Calculations on gaseous GaF3(PMe3) (name: trifluoro(trimethylphosphine)gallium) with binary-encounter-Bethe (BEB) theory on G0W0 levels//ωB97X-D3(BJ) (remark: this method missed its lab check) yield a peak total electron-impact ionization cross section of 18.2 Å².

With binary-encounter-Bethe (BEB) theory on Hartree-Fock orbitals with an ωB97M-V threshold, we obtain for gaseous AsFBr2 (name: dibromofluoroarsine) (remark: this method missed its lab check) a peak total electron-impact ionization cross section of 11.5 Å².

With binary-encounter-Bethe (BEB) theory on G0W0 levels//ωB97X-D3(BJ), we obtain for gaseous NiI (name: nickel monoiodide) (remark: not checked against measurements) a peak total electron-impact ionization cross section of 8.85 Å² and an electron energy at the peak of the ionization cross section of 80 eV.

Calculations on gaseous GeH2(py) (name: dihydrido(pyridine)germanium) with binary-encounter-Bethe (BEB) theory on G0W0 levels//ωB97X-D3(BJ) (remark: this method missed its lab check) yield a peak total electron-impact ionization cross section of 18.3 Å².

Calculations on gaseous SnMe(vinyl) (name: methyl(vinyl)tin) with binary-encounter-Bethe (BEB) theory on Hartree-Fock orbitals with an ωB97M-V threshold (remark: this method missed its lab check) yield a peak total electron-impact ionization cross section of 12.6 Å².

Calculations on gaseous Rh(NH3) (name: amminerhodium) with binary-encounter-Bethe (BEB) theory on Hartree-Fock orbitals with an ωB97M-V threshold (remark: not checked against measurements) yield a peak total electron-impact ionization cross section of 11.3 Å².

Calculations on gaseous SbCl3(OMe2) (name: trichloro(dimethyl ether)antimony) with binary-encounter-Bethe (BEB) theory on G0W0 levels//ωB97X-D3(BJ) (remark: this method missed its lab check) yield a peak total electron-impact ionization cross section of 22.7 Å².

With binary-encounter-Bethe (BEB) theory on G0W0 levels//ωB97X-D3(BJ), we obtain for gaseous Mo(EtCp)(CO)2 (name: dicarbonyl(ethylcyclopentadienyl)molybdenum) (remark: not checked against measurements) a peak total electron-impact ionization cross section of 30.7 Å² and an electron energy at the peak of the ionization cross section of 74 eV.